Computed values

r²SCAN run on InGaZnO4 (amorphous), In atom (bonded to 5 O; 3.05 Å from the defect) at interstitial H (charge -1; as H on metal; nearest metals Zn at 1.7 Å, In at 1.9 Å, Zn at 2.4 Å, In at 3.1 Å and Ga at 3.5 Å) (remark: such values missed their lab check, which had only other elements; a learned potential made the glass; usually not the lowest form at this charge) finished: ¹¹⁵In quadrupolar coupling constant C_Q = -332 MHz, electric-field-gradient (EFG) asymmetry η = 0.74
LAK on r2SCAN geometries run on amorphous multicomponent oxide with In, Ga and Zn cations in a mole ratio of 3:1:2, In atom (bonded to 6 O at 2.12 to 2.34 Å), non-defective cell, melt-quench realization 4 (remark: such values missed their lab check, which had only other elements; a learned potential made the glass) finished: ¹¹⁵In quadrupolar coupling constant C_Q = -161 MHz
r²SCAN run on a-InGaO (In:Ga = 3:1), In atom (bonded to 5 O at 2.07 to 2.34 Å), non-defective cell, melt-quench realization 3 (remark: such values missed their lab check, which had only other elements; a learned potential made the glass) finished: ¹¹⁵In quadrupolar coupling constant C_Q = -259 MHz, electric-field-gradient (EFG) asymmetry η = 0.62
HSE06 on r2SCAN geometries run on amorphous multicomponent oxide with In, Ga and Zn cations in a mole ratio of 5:1:3, In atom (bonded to 6 O; 3.67 Å from the defect) at interstitial H (charge -1; as H on metal; nearest metals In at 2.0 Å, In at 2.0 Å, Zn at 2.4 Å, Zn at 2.8 Å and In at 3.6 Å) (remark: such values missed their lab check, which had only other elements; a learned potential made the glass; usually not the lowest form at this charge) finished: ¹¹⁵In quadrupolar coupling constant C_Q = -64 MHz
HSE06 on r2SCAN geometries run on In2O3 (amorphous), In atom (bonded to 6 O at 2.10 to 2.30 Å), non-defective cell, melt-quench realization 3 (remark: such values missed their lab check, which had only other elements; a learned potential made the glass) finished: ¹¹⁵In quadrupolar coupling constant C_Q = -222 MHz
HSE06 on r2SCAN geometries run on amorphous multicomponent oxide with In, Ga and Zn cations in a mole ratio of 2:1:1, In atom (bonded to 6 O; to 5 O without the defect; 3.68 Å from the defect) at interstitial H (charge -1; as H on metal; nearest metals Ga at 1.6 Å, Zn at 2.4 Å, In at 2.7 Å, In at 3.3 Å and In at 3.3 Å) (remark: such values missed their lab check, which had only other elements; a learned potential made the glass; usually not the lowest form at this charge) finished: ¹¹⁵In quadrupolar coupling constant C_Q = -263 MHz
r²SCAN run on amorphous multicomponent oxide with In, Ga and Zn cations in a mole ratio of 2:1:2, In atom (bonded to 6 O; to 5 O without the defect; 3.35 Å from the defect) at interstitial H (charge -1; as a hydroxyl; nearest metals Ga at 2.3 Å, In at 2.4 Å, In at 2.6 Å, Zn at 2.7 Å and In at 2.9 Å) (remark: such values missed their lab check, which had only other elements; a learned potential made the glass; metals trap two of the electrons, and in HSE06 such forms are almost never as stable as charge +1) finished: ¹¹⁵In quadrupolar coupling constant C_Q = -280 MHz, electric-field-gradient (EFG) asymmetry η = 0.79
r²SCAN run on amorphous multicomponent oxide with In, Ga and Zn cations in a mole ratio of 2:2:1, In atom (bonded to 6 O at 2.07 to 2.31 Å), non-defective cell, melt-quench realization 2 (remark: such values missed their lab check, which had only other elements; a learned potential made the glass) finished: ¹¹⁵In quadrupolar coupling constant C_Q = 151 MHz, electric-field-gradient (EFG) asymmetry η = 0.88
LAK on r2SCAN geometries run on amorphous In-Ga-Zn oxide (In:Ga:Zn = 4:1:1), In atom (with a share of the trapped electrons; neighbours O at 2.12, 2.25, 2.27 and 2.64 Å; nearest metal In at 3.19 Å; 2.48 Å from the defect) at interstitial H (charge -1; as a hydroxyl; nearest metals In at 2.5 Å, Zn at 2.6 Å, In at 2.7 Å, In at 2.7 Å and In at 3.0 Å) (remark: such values missed their lab check, which had only other elements; a learned potential made the glass; it may ionize in a larger cell; metals trap two of the electrons, and in HSE06 such forms are almost never as stable as charge +1) finished: ¹¹⁵In quadrupolar coupling constant C_Q = -340 MHz, electric-field-gradient (EFG) asymmetry η = 0.27
LAK on r2SCAN geometries run on amorphous multicomponent oxide with In, Ga and Zn cations in a mole ratio of 10:1:1, In atom (with a share of the trapped electrons; neighbours O at 2.08, 2.11, 2.21 and 2.42 Å; nearest metal In at 2.91 Å; 3.49 Å from the defect) at interstitial H (charge -1; as a hydroxyl; nearest metals Ga at 2.4 Å, In at 2.4 Å, Zn at 2.6 Å, In at 2.8 Å and In at 3.1 Å) (remark: such values missed their lab check, which had only other elements; a learned potential made the glass; metals trap two of the electrons, and in HSE06 such forms are almost never as stable as charge +1; includes a lasting rearrangement of the glass; the sign means little, as η is near 1) finished: ¹¹⁵In quadrupolar coupling constant C_Q = -122 MHz, electric-field-gradient (EFG) asymmetry η = 0.90
LAK on r2SCAN geometries run on amorphous multicomponent oxide with In, Ga and Zn cations in a mole ratio of 3:1:1, In atom (bonded to 6 O; 2.58 Å from the defect) at interstitial H (charge +1; as a hydroxyl; nearest metals Zn at 2.4 Å, In at 2.6 Å, Ga at 2.7 Å, In at 3.1 Å and In at 3.1 Å) (remark: such values missed their lab check, which had only other elements; a learned potential made the glass) finished: ¹¹⁵In quadrupolar coupling constant C_Q = 130 MHz
HSE06 on r2SCAN geometries run on amorphous multicomponent oxide with In, Ga and Zn cations in a mole ratio of 5:1:6, In atom (bonded to 6 O at 2.11 to 2.32 Å), non-defective cell, melt-quench realization 4 (remark: such values missed their lab check, which had only other elements; a learned potential made the glass) finished: ¹¹⁵In quadrupolar coupling constant C_Q = -207 MHz
r²SCAN run on a-InZnO (In:Zn = 5:1), In atom (bonded to 6 O; 3.76 Å from the defect) at an O vacancy holding two H (charge +2; as one H on metal and a hydroxyl; the missing O was bonded to 4 In and 1 Zn; nearest metals Zn at 2.0 Å, In at 2.3 Å, In at 2.6 Å, In at 2.7 Å and In at 2.8 Å) (remark: such values missed their lab check, which had only other elements; a learned potential made the glass) finished: ¹¹⁵In quadrupolar coupling constant C_Q = 209 MHz, electric-field-gradient (EFG) asymmetry η = 0.64
LAK on r2SCAN geometries run on a-InZnO (In:Zn = 2:1), In atom (bonded to 5 O; 3.34 Å from the defect) at an O vacancy (charge +2; the missing O was bonded to 1 In and 3 Zn; nearest metals Zn at 2.0 Å, Zn at 2.0 Å, Zn at 2.3 Å, In at 2.7 Å and In at 3.3 Å) (remark: such values missed their lab check, which had only other elements; a learned potential made the glass) finished: ¹¹⁵In quadrupolar coupling constant C_Q = 193 MHz